Computed values

Calculations on hexagonal LaCo3Ni2 [P6/mmm, hexagonal] with r²SCAN (remark: the magnetic order is undecided) yield a magnetic moment per atom of 0.85 μB per atom.

Calculations on orthorhombic CrGe2O6 [Amm2, orthorhombic] (element: Cr) with PBEsol+U+V (U and V by linear response) yield a largest atomic magnetic moment from PBEsol+U+V of 1.94 Bohr magnetons.

Calculations on rhombohedral Rb3GdCl6 [R-3c, rhombohedral] with r2SCAN+rVV10 yield a volume per atom of 33.9 Å³/atom.

Calculations on orthorhombic ScZrSiP [Cmcm, orthorhombic] with r²SCAN yield a theoretical density of 4.39 g cm⁻³, a decomposition energy ΔE_d (compound minus competing phases) of 69 meV per atom, an E_coh of 5.71 eV per atom and a density of states at the Fermi level of 0.38 per eV per atom.